* rutile TiO2 (No. 136), Pd_{Ti} center, charge -1, spin 1/2, about D2h symmetry, nucleus: Ti with 6 O at 1.87 to 2.00 Å, 3.58 Å from the atom with the most spin, mean of 4 alike: DD-PBE0 on HSE06 geometries (remark: hardly checked against measurements for such a metal) isotropic hyperfine parameter a for ⁴⁷Ti 1.95 MHz, dipolar hyperfine constant T for ⁴⁷Ti (A∥ = a_iso + 2T) 0.71 MHz
* B1 MgO, Ti_{Mg}–V_{Mg} pair, charge -2, spin 1, about C2v symmetry, nucleus: Ti with 6 O at 2.09 to 2.21 Å, part of the defect and with the most spin: PBEsol on HSE06 geometries (remark: transition-metal guests' couplings missed their lab check; much of the isotropic part may be the PAW potential's error; the orbital term is left out, and may be large) isotropic hyperfine parameter a for ⁴⁷Ti 29.1 MHz
* ferroelectric orthorhombic HfO2, Al_{Hf}–Ti_{Hf} pair, charge 0, spin 1/2, about C1 symmetry, nucleus: Ti with 7 O at 1.84 to 2.70 Å, part of the defect, 2.7 Å from the atom with the most spin: hybrid DFT (HSE06) (remark: transition-metal guests' couplings missed their lab check; a lower, rearranged state exists; the electron may be partly the host's own) isotropic hyperfine parameter a for ⁴⁷Ti 1.03 MHz, dipolar hyperfine constant T for ⁴⁷Ti (A∥ = a_iso + 2T) -0.08 MHz
* tetragonal SrTiO3 (No. 140), W_{Ti} center, charge +1, spin 1/2, about C1 symmetry, nucleus: Ti with 6 O at 1.88 to 2.02 Å, 3.92 Å from the atom with the most spin: DD-PBE0 on HSE06 geometries (remark: hardly checked against measurements for such a metal; much of the isotropic part may be the PAW potential's error; some of the distortion may be the host's own; the orbital term is left out, and may be large) isotropic hyperfine parameter a for ⁴⁷Ti 4.72 MHz